According to r²SCAN+rVV10, Zr(NH₂)₂F₂ (space group C2/m) has an electron effective mass m* of 1.10 m0.
According to r2SCAN, ThTa4O12 (space group I4/mmm) has an electron effective mass m* of 0.52 m0.
According to r2SCAN, Li₃Sc₃TiSe₈ (space group R3̄m) has an electron effective mass m* of 1.20 m0.
At the r2SCAN level, melanothallite (Cu₂OCl₂) shows an electron effective mass m* of 12.00 m0.
At the r2SCAN level, Li₂ZnSnF₆ (space group R3) shows an electron effective mass m* of 0.80 m0.
According to r²SCAN+rVV10, PuBr3-type neptunium(III) bromide has an electron effective mass m* of 36.00 m0.
At the r2SCAN level, RbKGa₃ (space group I4/mmm) shows an electron effective mass m* of 0.23 m0.
At the r²SCAN+U+rVV10 level, Pb₂MnBr₆ (space group C2/m) shows an electron effective mass m* of 0.68 m0.
According to r2SCAN, potassium triniobate (space group Cmcm) has an electron effective mass m* of 1.10 m0.
At the r²SCAN+rVV10 level, HfNAt (space group Pmmn) shows an electron effective mass m* of 0.43 m0.
According to r²SCAN+rVV10, C₆H₆N₄O₂ (space group P1̄) has an electron effective mass m* of 3.20 m0.
At the r2SCAN level, RbPbVO4 (space group P21/m) shows an electron effective mass m* of 4.80 m0.